Computed values

Calculations on a sheet of Sb2Se3 (Pnma) (1 layer) with PBE+D3(BJ) yield a CBM depth below vacuum of 4.4 eV. In experiments on Sb2Se3 (Pnma), the electron affinity is 4.15 eV.

Calculations on the (110) surface of zircon-type LuVO4 (I41/amd) (5.0 Å film) with BLYP yield a CBM depth below vacuum of 4.2 eV.

With PBE+rVV10L, we obtain for a sheet of beta-PbO (Pbcm) (2 layers) a CBM depth below vacuum of 2.4 eV.

With PBE, we obtain for the (101̄0) surface plane of wurtzite ZnSe (13.8 Å film) a CBM depth below vacuum of 3.9 eV. Measurements on ZnSe (F-43m) find an electron affinity of 3.9 eV.